{"compound": "LaTlSSe", "space_group": "R3m", "method": "PBE", "volume per atom [Å³ per atom]": 31}
{"compound": "AuPt", "space_group": "Pm-3m", "method": "PBE", "average DOS within approximately ±0.2 eV of the Fermi level [states/eV per atom]": 0.759, "avg. Fermi velocity v_F [10⁵ m/s]": 4.539, "Voigt–Reuss–Hill shear modulus [GPa]": 35.90, "Hill-averaged Young's modulus [GPa]": 101.1, "energy per atom referenced to the CuPt-type structure [meV per atom]": 74.72}